First-principles data

* 1T-hafnium disulfide (space group P3̄m1, #164), Si_Hf defect: r²SCAN+rVV10 d_min(Si–S), q = +2 2.14 Å, magnitude of the Si displacement from its lattice site for defect charge +2 0.71 Å, d_min(Si–S), q = 0 2.35 Å, magnitude of the Si displacement from its lattice site for defect charge 0 0.00 Å, d_min(Si–S), q = -1 2.36 Å, magnitude of the Si displacement from its lattice site for defect charge -1 0.01 Å